Computed values

crystal, system, theory, remark, result
intermediate in the aqueous cleavage of the Si-O bond of Si(OH)3-OGa(OH)2(H2O) (a cluster model of a silicate of Ga) by OH⁻, "3 further explicit waters, etchant at 1 mol/L, associative path; at this point: adduct", B3LYP-D4/C-PCM, -, distance between the central Si and the leaving O 1.845 Å
amorphous Al₂O₃ surface bearing 7.2 OH groups per nm², "reaction [C2H5O]* + MoOCl4 → Cl* + [C2H5O]MoOCl3 at a full inhibitor layer of ethanol (bound by EtOH + OH* → C2H5O* + H2O; 5.4 per nm²), 1.11 nm² cell", r²SCAN+rVV10, not checked against measurements; one patch of a glass that a learned potential made; the slab has a lower form, "ΔE, separated reactants → adsorbed products -0.69 eV; ΔE_rxn (separated reactants → separated products) -0.56 eV"
"HfO₂(1̄11) (monoclinic, fluorinated, 18.3 F/nm²)", "one impact of a neutral 15 eV Ar atom, incident along the normal, on a line that passes 1.14 Å from F 1.0 Å above the top and 1.30 Å from Hf 0.5 Å below the top, slab at 0 K", r²SCAN+rVV10 on r²SCAN geometries, "not checked against measurements; one trajectory, not a mean; too near zero to tell its sign", "ΔE from the pre-impact slab and free projectile to the relaxed slab and everything that left it, at rest 0.02 eV"
(101̄0) surface of AlN with one OH group bound to each outermost aluminum atom and one hydrogen atom to each outermost nitrogen atom, "C atom (in C3H9Si; bonded to 3 H and Si; one of 3 alike) of the adsorbed product of the step O-H* + SiMe3(NMe2) → O-SiMe3* + HNMe2, coverage 1.08 per nm²", r²SCAN ΔSCF on r²SCAN+rVV10 geometries, "its lab check passed, but had no case like this; the surface is metastable, as it has a lower form; the product may have lower forms", "C 1s binding energy (referenced to the vacuum level of the adsorbate-free surface, calibrated to one measured line) 288.79 eV"
a-Si₃N₄ surface bearing 4.3 NH₂ groups and 4.3 NH groups per nm², "reaction [C3H6Cl2Si]H* + RuO4 → [C3H6Cl2Si]ORuO2(OH)* at a full inhibitor layer of trichloro(propyl)silane (bound by Si(nPr)Cl3 + H* → SiC3H7Cl2* + HCl; 2.6 per nm²), 1.16 nm² cell, gas at 10 Pa", transition-state theory on rev-vdW-DF2//r²SCAN+rVV10, not checked against measurements; its edge-sharing tetrahedra may be unusually reactive; one patch of a glass that a learned potential made; the slab has a lower form; with estimated vibrations, "lg(r_net / s⁻¹) per site, competing pathways excluded, T = 150 °C -8.2; lg(r_net / s⁻¹) per site, competing pathways excluded, T = 250 °C -6.7; lg(r_net / s⁻¹) per site, competing pathways excluded, T = 350 °C -7.2"
pristine molybdenum (110) substrate, "surface Mo atom (bonded to 10 Mo, and to F of the adsorbate; level with the adsorbate-free surface's top heavy atom; one of 3 alike) beside adsorbed atomic F, coverage 0.89 per nm²", r²SCAN+rVV10, -, smallest bonded Mo–Mo distance 2.65 Å; max. Mo-Mo bond distance 3.16 Å; Mo–F(ads) bond length 2.29 Å
aqueous HF + HCl etch step that breaks the Si-O bond of the SiO₂ model cluster Si(OSiH₃)₂(OH)-OSiH₃, "3 further explicit waters, etchant at 1 mol/L, its parts already together, associative path", r²SCAN-D4/SMD//B3LYP-D4, "this method missed its lab check; in ωB97M-V/SMD it lies below a neighboring minimum, so is no barrier from that side; a structure keeps a stray imaginary mode", Gibbs energy ΔG of transition state 3 (hydrogen transfer step) with respect to infinitely separated reactants at 25 °C 39.7 kJ mol⁻¹
pseudomorphic Zn on Au(100), 2 monolayers, r²SCAN+rVV10, -, work function Φ 3.99 eV; shortest interfacial bond length to substrate Au 2.70 Å; q_Bader per atom (first layer) 0.30 e; unsigned Hirshfeld spin moment per atom in the outermost layer 0.00 μB